{"formula": "alpha-Al₂O₃", "case": "C at the O position adjacent to an O vacancy, μ_tot(q = 0) = 0 μB, μ_tot(q = -1) = 1 μB", "xc": "r²SCAN", "remark": "a lower electronic state was found; such barriers missed their lab check, and real ones can be far lower", "electron capture barrier Eb (classical, CCD, initial charge state q = 0) [eV]": 0.49, "non-radiative electron-capture barrier by Marcus theory, starting from charge state 0 [eV]": 0.51, "hole capture barrier from Marcus theory (initial charge state -1) [eV]": 1.40}
{"formula": "GaN", "case": "Al at the Ga position adjacent to Li at the Ga position, μ_tot(q = -1) = 1 μB, μ_tot(q = -2) = 0 μB", "xc": "HISS", "remark": "from an extrapolated curve; such barriers missed their lab check, and real ones can be far lower", "classical barrier for hole capture at charge state -2 (configuration-coordinate diagram) [eV]": 0.23}